Crystal & Space group & System & Method & Electron work function [eV] \\
\hline
Cu$_{3}$GeS$_{4}$ & I$\bar{4}$2m & (001) face & r²SCAN+rVV10 & 5.68 \\
hexagonal BaMgBe4 intermetallic & P6/mmm & (10-13) surface plane & PBEsol & 3.24 \\
Sc3GeTe2 & Immm & (010) surface & r²SCAN+rVV10 & 3.44 \\
CsAuZn & R$\bar{3}$m & (01$\bar{1}$5) face & r²SCAN & 2.17 \\
KCoAs & P4/nmm & (001) face & r²SCAN & 2.41 \\
Ta$_{5}$Nb$_{4}$Ni$_{28}$ & C2/m & (001) face, no spin & r²SCAN & 4.55 \\
CoNiSi$_{4}$ & P4/mmm & (101) face, no spin & r²SCAN & 5.00 \\
Sc$_{5}$PS$_{4}$ & I4/m & (310) face & r²SCAN & 2.83 \\
La$_{2}$Lu$_{5}$Pd$_{4}$ & I4/mmm & (001) face & r²SCAN & 2.94 \\
B2 cobalt aluminide & - & (111) face & r²SCAN & 4.43 \\
GeSi$_{8}$As$_{7}$ & P2/m & (101) face & r²SCAN & 5.08 \\
YNi$_{2}$Si$_{2}$ & I4/mmm & (105) face, no spin & r²SCAN & 3.89 \\